Crystal; Space group; Functional; Remark; Activation barrier Ea for H₂(ads) dissociation calculated with the RPBE functional [eV]; ETS for H₂ dissociation in RPBE [eV]; RPBE dissociative adsorption energy of H₂ (adjacent fragments) [eV]
(100)-oriented Co₂GaGe surface; #4; RPBE; on (100), next to Co; 0.28; -0.17; -0.19
(110)-oriented Cu₄Pd₁₂S₇ surface; #217; RPBE; on the CuPd2 side of (110), next to Pd; 0.11; -0.29; -0.44